DFT results

We ran r2SCAN+U on trirutile LiFe$_2$F$_6$ [P4$_2$nm] and found that its mean voltage with Li down to 1.5 V is 2.71 V, its capacity for Li down to 1.5 V is 576 mAh/g and its change of volume with Li down to 1.5 V is 17 %.
We ran r2SCAN+U+rVV10 on yttrium manganate (YMnO$_3$) [P2$_1$/m] (metal: Li, role: cathode) and found that its mean voltage with Li down to 1.5 V is 1.86 V, its capacity for Li down to 1.5 V is 70 mAh/g and its change of volume with Li down to 1.5 V is 19 %.
We ran r2SCAN on CaBiF7 [P21/m] and found that its mean voltage with Li down to 1.5 V is 3.94 V, its capacity for Li down to 1.5 V is 351 mAh/g and its change of volume with Li down to 1.5 V is 10 %.
When O3-NaCoO2 [R-3m] is calculated with r2SCAN, the mean voltage with Li down to 1.5 V is 1.55 V, the capacity for Li down to 1.5 V is 588 mAh/g and the change of volume with Li down to 1.5 V is 80 %.